According to r2SCAN meta-GGA, Ga2B2As3Sb (space group No. 156) (+1% equibiaxial strain in (10-10)) has a density of states within about 0.2 eV of the Fermi level of 0.154 states/eV per atom, an energy relative to the unstrained cell of 1.972 meV/atom and a mean in-plane stress, positive in tension of 1.758 GPa.
At the PET-MAD-S 1.6 (machine-learned potential) level, Ru2ScAs2 (space group No. 139) shows a bulk modulus of 144 GPa.